Calculated properties

Task: estimate the DFT-PBEsol result for Cu2ZnPbS4 (I-42m) (remark: without LO-TO splitting).
Answer: highest zone-center phonon frequency 316 cm-1

Task: estimate the DFT-PBEsol result for Sr3SeTe2 (P-3m1) (remark: without LO-TO splitting).
Answer: highest zone-center phonon frequency 165 cm-1

Q: What does DFT-PBEsol give for Sc3PtIn2 (P4/mmm) (remark: without LO-TO splitting)?
A: The highest zone-center phonon frequency is 246 cm-1.

Task: estimate the rVV10 result for C3S2 (Cmce) (under 0.5 GPa) (remark: without LO-TO splitting).
Answer: highest zone-center phonon frequency 2124 cm-1